First-principles data

α-Al2O3, defect pair of Ge incorporated on the Al sublattice and Hf incorporated on the Al sublattice, most favourable atomic arrangement for each defect charge; r²SCAN (remark: the supercell may bias an open shell's anisotropy; not checked against measurements); slope of defect formation energy vs. (001) biaxial tensile strain, charge state -1, Fermi level at VBM -862 meV/%; strain derivative of the defect formation energy under uniaxial tension along [100], charge state -1, Fermi level at the VBM -304 meV/%
clean Mo(110), band of the in-plane vibration of H bonded to three Mo (the highest in wavenumber of 3 such; one mode per cell) at the reacting site after the step SiH3* → SiH2* + H* (earlier: SiH4 dissociates at its bond to H), 1.1 nm² per periodic cell; rev-vdW-DF2 (remark: such values missed their lab check in r2SCAN+rVV10; the product may have lower forms); ω_harm 888 cm⁻¹
polar orthorhombic (Pca21) Hf0.5Zr0.5O2 with Ti on 12.5% of the cation sites, (111) film at +2% biaxial strain, one quasi-random Hf14Zr14Ti4O64 cell, single domain, axis 1 the long one and 3 along the polarization as counted from fluorite; LDA (remark: not checked against measurements); effective thin-film piezoelectric coefficient d33,f (substrate-clamped, along the surface normal) -1.77 pm/V
(0001) face of beta-Si3N4 carrying 6.0 NH2 sites and 6.0 NH sites per nm², band of the antisymmetric Hf-N stretch of NH2 bonded to Hf (mixed with the rock of NH2 bonded to Hf; one mode per cell) at the reacting site after the step N-Hf(NH2)(NEtMe)2* + NH3 → N-Hf(NH2)2(NEtMe)* + HNEtMe (earlier: Hf(NEtMe)4 binds at N-H and loses NEtMe as HNEtMe, then NH3 replaces the grafted group's NEtMe with NH2, releasing HNEtMe), 1.5 nm² per periodic cell; r²SCAN+rVV10 (remark: the product may have lower forms; less sure, as it couples to atoms that were held); participation of the named motion in the band 71 %
amorphous In-Ga-Zn oxide (In:Ga:Zn = 5:1:3), O atom (bonded to 2 In and 2 Zn; 3.49 Å from the defect) at an O vacancy holding one H (charge -1; as H on metal; the missing O was bonded to 2 In, 1 Ga and 1 Zn; nearest metals Ga at 1.8 Å, In at 2.1 Å, In at 2.2 Å, Zn at 2.2 Å and In at 3.5 Å); r²SCAN (remark: not checked against measurements; a learned potential made the glass; it may ionize in a larger cell; metals trap two of the electrons, and in HSE06 such forms are almost never as stable as charge +1; without the cell's charged background, about 0.2 eV higher per unit of positive charge; with the core hole its sign may differ); O 1s BE shift (initial state only) vs. mean O BE of the defect-free film -0.42 eV; defect-induced initial-state shift in the O 1s binding energy of the same atom -0.10 eV
Zr at the Cu(001)/TiN(001) coincidence interface, substituting for Cu 3.0 Å from the interface plane, one solute atom per 0.83 nm², matched at 13:9 surface cells, rotated by 33.7°, TiN strained by 1.5% and 1.5%; r²SCAN (remark: not checked against measurements; an idealized interface, with no sites tried inside the TiN); segregation energy from substitutional solution in bulk copper (negative when the solute is bound) -1.18 eV
the reaction Mo(HCl)(NH2)Cl4* → Mo(NH2)Cl4* + HCl* on Mo/N-terminated β-Mo2N(001); harmonic transition-state theory on optB88-vdW//rev-vdW-DF2 (remark: the same calculation in rev-vdW-DF2 missed its lab check on barriers); lg(k_fwd/s⁻¹) at 200 °C 12.3; lg(k_fwd/s⁻¹) at 300 °C 12.4; lg(k_fwd/s⁻¹) at 400 °C 12.5; log₁₀(k_−1/s⁻¹), reverse step, per site with θ = 1 for each reacting adsorbate, T = 300 °C -7.0
bulk Co (P63/mmc), etch reaction Co(s) + 2 HCOOH(g) → Co(HCOO)2(g) + H2(g); rev-vdW-DF2//r²SCAN+rVV10 (remark: only r2SCAN+rVV10 has a lab check's verdict); energy of the overall reaction per atom removed 2.04 eV
the reaction SiH2Cl2* → SiH2Cl* + Cl* on Si-terminated PtSi(011) (axes b < a < c) precovered with 15.8 Si per nm², 1.58 nm² cell; harmonic transition-state theory on optB88-vdW//rev-vdW-DF2 (remark: the same calculation in rev-vdW-DF2 missed its lab check on clean surfaces' barriers; the surface itself rearranges; the layer rearranges into a lower form than its reference; the search may have missed a lower arrangement of the layer); log₁₀(k_−1/s⁻¹), reverse step, per site with θ = 1 for each reacting adsorbate, T = 300 °C -5.1
indium substituting for hafnium near the interface of amorphous HfO2 on amorphous In3GaZn2O8, 6-coordinated site (all O) in amorphous HfO2, 1.2 Å away from interface 2; HISS (remark: one site in one model; involves a charge at which the stack's own anions bond to each other; the same calculation in HSE06 missed its lab check); Fermi level above the amorphous In3GaZn2O8 VBM at which charge states +1 and -1 have equal formation energy 1.77 eV
amorphous In-Ga-Zn-O (In:Ga:Zn = 1:4:1), O atom (neighbours Ga at 1.78 Å (which has 4 O), Zn at 1.91 Å (5 O), Zn at 2.02 Å (5 O)), quenched, defect-free, sample ID 5, 1 eV broadening applied, energy calibrant: measured ZnO peak; r²SCAN with a full core hole (remark: such values missed their lab check; a learned potential made the glass); oxygen K-edge XAS onset (0.25 Mb cross-section threshold) 532.05 eV; center of mass of the O K-edge XAS spectrum between 528 and 548 eV 538.84 eV; E_peak (O K-edge XAS, peak 1 of 4) 534.8 eV; energy of the 2nd of 4 maxima in the oxygen K-edge X-ray absorption spectrum 540.9 eV; hν at O K-edge XAS peak 3 of 4 544.3 eV; X-ray absorption peak energy E_p (O K edge, 4th of 4 peaks) 547.2 eV
AbbA BcA stacking of SnSSe (S-Sn-Se, bottom to top) on GaSe, atomic planes listed from the bottom, A/B/C for anions, layers strained to share one in-plane unit cell; rev-vdW-DF2 with spin-orbit coupling (remark: not checked against measurements); valence band maximum with respect to the top-side vacuum level, at 0.21 of the Γ→K distance -5.726 eV; fraction of the VBM state localized on layer 1 from the bottom 86 %; fraction of the VBM state localized on layer 2 from the bottom 14 %; conduction band edge at M with respect to the vacuum level above the slab -5.320 eV; wavefunction weight on layer 1 from the bottom at the conduction band edge E_c 4 %; wavefunction weight on layer 2 from the bottom at the conduction band edge E_c 96 %
cubic Au (Fm-3m, No. 225), vacancy-mediated migration of Mo, occupying the Au lattice site, associated with a missing Au atom; RPBE on r²SCAN geometries; Mo magnetic moment in the lowest-energy configuration 1.96 Bohr magnetons
RuAl (Pm-3m), C-N pair (interstitial C and interstitial N), CsCl type structure, 108-site supercell, 3.61 Å apart, sharing 1 host neighbour, C beside 2 Al and 4 Ru, N beside 2 Al and 4 Ru; r²SCAN; change in relaxation volume upon pair formation 0.0 Å3; largest shift in position of any host atom 0.44 Å; partial charge on carbon from Bader analysis -1.53 e; minimum C-Al distance 1.93 Å; partial charge on nitrogen from Bader analysis -1.70 e; minimum N-Al distance 1.82 Å
As replacing Ga near the interface of Al2O3 on As-terminated GaAs(001), 8.1 Å into the GaAs from interface 2, the lower As-terminated (001) face of GaAs against Al2O3, at a site bonded to 4 As, Fermi level at the VBM of GaAs, against grey As and α-Ga; r²SCAN (remark: one site in one model; not checked against measurements); formation energy of the defect with charge q = +2 1.90 eV; formation energy of the defect with charge q = +1 1.97 eV; formation energy of the defect with charge q = 0 2.41 eV
adsorbate-free rutile-type TiO2(110), ordered monolayer of the carboxylic acid C7H5F9O2 (R-COOH → RCOO* + H*, R = 1H,1H,2H,2H-perfluorohexyl, H* on a surface anion), 2.61 molecules/nm², 1 per cell; rev-vdW-DF2 (remark: this kind of calculation missed its lab check; sensitive to the slab's thickness; such tilts were far too large); θ_tilt of the chains (vs surface normal) 57 degrees
diamond cubic Si (Fd-3m, No. 227), defect pair of a substitutional Sn dopant and C in an interstitial position, charge -1, Cs symmetry, local vibrational mode: the 4th highest of 4 found about its light atoms, mostly of atoms other than the defect's C; r²SCAN (remark: the defect has a further local mode, which wasn't calculated); greater of the fractional contributions to the mode kinetic energy from the 2 Si neighbours 1.79 Å away from the C of the defect 0.30; fraction of the mode's kinetic energy on a Si atom 1.79 Å from the defect's C atom (smaller fraction of 2 such atoms) 0.24; kinetic energy fraction of the mode localized on a Si neighbor at 1.76 Å from the defect C 0.18; kinetic energy fraction of the mode localized on a Si atom near the defect 0.07
reaction in which aqueous F⁻ cleaves the Ge-H bond of GeF3-H, associative pathway, 3 additional explicit waters, etchant concentration 1 mol/L; PBE0-D3(BJ)/SMD//B3LYP-D4 (remark: this method missed its lab check; ωB97M-V's barriers for Ge and SiGe are far above those from measured etch rates); base-10 logarithm of the per-bond Eyring rate in s⁻¹ at 25 °C and an etchant concentration of 1 mol L⁻¹ -3.3
reaction Rh(EtCp)(cod)* + O* → Rh(cyclo[CH2CH2CHCHCH2CHCHCH])(EtCp)* + OH* on Rh(100), cod: 1,5-cyclooctadiene; RPBE//rev-vdW-DF2 (remark: an adsorbed state has a lower form, perhaps behind a barrier; a lower path, on which other bonds change too, may exist); transition-state energy relative to the separately adsorbed reactants 1.69 eV
Si dangling bond (backed by two O and one Si) with Sb in place of the Si near the interface of SiO2 on Si(001) (model 2), 0.9 Å deep in a-SiO2, measured from interface 1; HISS (remark: one site in one model; the defect moves or rebonds away from this site; not checked against measurements); passivation reaction energy (negative if exothermic) exchanging atoms with rhombohedral Sb and Si (Fermi level at mid-gap of Si) 2.41 eV
monoclinic HfO2 (P21/c) alloyed with Sc and Mo at 12.5% and 6.25% of the metal sites, respectively, fully relaxed Hf26Sc4Mo2O64 supercell, one special quasi-random structure; LDA; average clamped static dielectric constant 19.1; lowest principal low-frequency permittivity at constant strain, electronic plus ionic 15.3; intermediate principal value of the clamped static dielectric tensor 19.8; largest principal static ε_r at constant strain 22.1
β-Ga2O3 (C2/m, No. 12), defect pair of Ge incorporated on the Ga sublattice and N incorporated on the O sublattice, charge +1, spin 1/2, on the Ga site with 4 O at a mean 1.84 Å and the O site with 3 Ga at a mean 1.87 Å, about C1 symmetry, nucleus: Ga with 4 O at 1.83 to 1.86 Å, 3.42 Å from the atom with the most spin; DD-PBE0 on HSE06 geometries (remark: the isotropic part lacks core polarization); ⁶⁹Ga isotropic hyperfine coupling -7.17 MHz; dipolar hyperfine coupling T(⁶⁹Ga) (A∥ = A_iso + 2T) 0.39 MHz
C diffusion along the bcc W Σ5[001](210) STGB; r²SCAN (remark: this method missed its lab check); diffusion activation energy along [1-20], including any defect formation 2.08 eV
wurtzite AlN, defect pair of Be incorporated on the Al sublattice and Li incorporated on the Al sublattice, charge -1, spin 1, about C1 symmetry, nucleus: Be with 4 N at 1.78 to 1.84 Å, part of the defect, 1.78 Å from the atom with the most spin; HSE06; smallest in absolute value of the three ⁹Be principal hyperfine couplings 1.04 MHz; ⁹Be hyperfine eigenvalue with the intermediate magnitude 2.42 MHz; principal ⁹Be hyperfine coupling largest in magnitude 2.85 MHz